DFT results

When TiC on nitride planes Al·Al·Al·Al·Al·Al·Al·Ga on GaN at −2.4% strain, In in channel plane 2 is calculated with PBE (remark: planes in order from the GaN), the areal carrier density is 0.000 10¹²/cm², the average barrier height is 2.63 eV and the smallest buckling amplitude among the nitride planes is 0.62 Å.